Simulation summary

Cu₃AgZn₂Si₂Te₈ in C2, +1% biaxial strain in the (010) plane
functional: TASK
E_onset (α = 10 μm⁻¹): 1.841 eV
reflectivity R(λ = 589 nm): 28.57 %
n(589 nm): 3.101
k at 589 nm: 0.740
n(193 nm): 2.137
k at 193 nm: 1.989

monoclinic yttrium oxide
functional: DFT-PBEsol
E_onset (α = 10 μm⁻¹): 4.898 eV
reflectivity R(λ = 589 nm): 13.89 %
n(589 nm): 2.188
k at 589 nm: 0.000
n(193 nm): 2.809
k at 193 nm: 1.003
lab value: refractive index 1.97 (B, at 589 nm)

K₂HfHF₅ in Amm2
functional: MS1
E_onset (α = 10 μm⁻¹): 5.876 eV
reflectivity R(λ = 589 nm): 5.474 %
n(589 nm): 1.611
k at 589 nm: 0.000
n(193 nm): 1.617
k at 193 nm: 0.825

Hg₂Zn₂SeTe₃ in P4̄m2
functional: DFT-HSE06
E_onset (α = 10 μm⁻¹): 2.124 eV
reflectivity R(λ = 589 nm): 27.77 %
n(589 nm): 3.154
k at 589 nm: 0.460
n(193 nm): 1.854
k at 193 nm: 1.921

LaScAl₂O₆ in P3̄m1, +1% uniaxial strain along [11-20]
functional: DFT-PBEsol
E_onset (α = 10 μm⁻¹): 4.232 eV
reflectivity R(λ = 589 nm): 13.31 %
n(589 nm): 2.149
k at 589 nm: 0.000
n(193 nm): 2.469
k at 193 nm: 1.041

BaZrTiO₅ in C2/c, on the lattice of BaZrGeO5
functional: DFT-r2SCAN
E_onset (α = 10 μm⁻¹): 4.702 eV
reflectivity R(λ = 589 nm): 12.60 %
n(589 nm): 2.100
k at 589 nm: 0.000
n(193 nm): 2.393
k at 193 nm: 0.935

KRhGeS₄ in Imma, on the lattice of AgRhGeS4
functional: DFT-HSE06
E_onset (α = 10 μm⁻¹): 2.829 eV
reflectivity R(λ = 589 nm): 26.62 %
n(589 nm): 3.132
k at 589 nm: 0.000
n(193 nm): 2.295
k at 193 nm: 1.475

Hg₂Cd₆S₇Se in P3m1, on the lattice of Pb2Cd6S7Se
functional: DFT-PBEsol
E_onset (α = 10 μm⁻¹): 2.126 eV
reflectivity R(λ = 589 nm): 23.92 %
n(589 nm): 2.830
k at 589 nm: 0.458
n(193 nm): 2.103
k at 193 nm: 1.983

Mg₄ZnHgAs₄ in P3m1
functional: HSEsol
E_onset (α = 10 μm⁻¹): 1.864 eV
reflectivity R(λ = 589 nm): 41.21 %
n(589 nm): 4.373
k at 589 nm: 0.941
n(193 nm): 1.241
k at 193 nm: 2.621

YScO3 in Pnma, +0.5% uniaxial strain along [100]
functional: DFT-HSE06
E_onset (α = 10 μm⁻¹): 6.640 eV
reflectivity R(λ = 589 nm): 11.22 %
n(589 nm): 2.007
k at 589 nm: 0.000
n(193 nm): 2.694
k at 193 nm: 0.032

Cd₃HgS₄ in Amm2
functional: mBJ
E_onset (α = 10 μm⁻¹): 3.123 eV
reflectivity R(λ = 589 nm): 17.10 %
n(589 nm): 2.410
k at 589 nm: 0.028
n(193 nm): 2.223
k at 193 nm: 1.133

MgZnGeO4 in Cm
functional: DFT-HSE06
E_onset (α = 10 μm⁻¹): 5.241 eV
reflectivity R(λ = 589 nm): 8.221 %
n(589 nm): 1.804
k at 589 nm: 0.000
n(193 nm): 2.005
k at 193 nm: 0.269

wolframite InTaO4 in P2/c
functional: DFT-r2SCAN
E_onset (α = 10 μm⁻¹): 4.702 eV
reflectivity R(λ = 589 nm): 13.91 %
n(589 nm): 2.189
k at 589 nm: 0.000
n(193 nm): 2.254

MgAg2GeSe4 in C2
functional: DFT-HSE06
E_onset (α = 10 μm⁻¹): 2.673 eV
reflectivity R(λ = 589 nm): 21.66 %
n(589 nm): 2.725
k at 589 nm: 0.196
n(193 nm): 2.353
k at 193 nm: 1.189

POCl₃ in Pmn2₁, at 3 GPa
functional: GW (G0W0@HSE06)
E_onset (α = 10 μm⁻¹): 8.717 eV
reflectivity R(λ = 589 nm): 5.772 %
n(589 nm): 1.632
k at 589 nm: 0.000
n(193 nm): 1.768
k at 193 nm: 0.000

As4Se2S3 in C2/c, -3.6% uniaxial strain along [100]
functional: revPBE0
E_onset (α = 10 μm⁻¹): 2.732 eV
reflectivity R(λ = 589 nm): 27.80 %
n(589 nm): 3.231
n(193 nm): 2.256
k at 193 nm: 1.794

Cd₂MgWO₆ in P2₁/c
functional: TPSS
E_onset (α = 10 μm⁻¹): 3.108 eV
reflectivity R(λ = 589 nm): 20.74 %
n(589 nm): 2.672
k at 589 nm: 0.000
n(193 nm): 1.584
k at 193 nm: 0.853

MoWS4 in P-6m2
functional: DFT-HSE06
E_onset (α = 10 μm⁻¹): 2.316 eV
reflectivity R(λ = 589 nm): 38.85 %
n(589 nm): 4.307
k at 589 nm: 0.086
n(193 nm): 2.183
k at 193 nm: 2.626

indium sulfide in R3̄m
functional: r²SCAN+D3(BJ)
E_onset (α = 10 μm⁻¹): 2.863 eV
reflectivity R(λ = 589 nm): 23.27 %
n(589 nm): 2.857
k at 589 nm: 0.132
n(193 nm): 2.074
k at 193 nm: 1.718
lab value: In2S3 (γ, P-3m1): refractive index 2.84 (300 K, Sb-doped)

CaHfSe₃ in Amm2
functional: DFT-r2SCAN
E_onset (α = 10 μm⁻¹): 1.804 eV
reflectivity R(λ = 589 nm): 34.19 %
n(589 nm): 3.671
k at 589 nm: 0.702
n(193 nm): 2.059
k at 193 nm: 1.529

FeSO4 in C2/c, on the lattice of CuSO4
functional: DFT-PBEsol
E_onset (α = 10 μm⁻¹): 3.347 eV
reflectivity R(λ = 589 nm): 8.736 %
n(589 nm): 1.839
k at 589 nm: 0.023
n(193 nm): 1.888
k at 193 nm: 0.189

Sr₂ScBiSn₂O₉ in Cmmm
functional: DFT-r2SCAN
E_onset (α = 10 μm⁻¹): 3.330 eV
reflectivity R(λ = 589 nm): 16.11 %
n(589 nm): 2.341
k at 589 nm: 0.000
n(193 nm): 1.896
k at 193 nm: 0.664

MgK₂SiTeSe₃ in Cm, on the lattice of MgTl2SiTeSe3
functional: DFT-PBEsol
E_onset (α = 10 μm⁻¹): 3.074 eV
reflectivity R(λ = 589 nm): 21.64 %
n(589 nm): 2.739
k at 589 nm: 0.000
n(193 nm): 2.036
k at 193 nm: 2.121

BeCu₂GeS₄ in I4̄, -1.5% biaxial strain in the (001) plane
functional: LAK
E_onset (α = 10 μm⁻¹): 2.305 eV
reflectivity R(λ = 589 nm): 27.36 %
n(589 nm): 3.189
k at 589 nm: 0.107
n(193 nm): 2.336
k at 193 nm: 1.325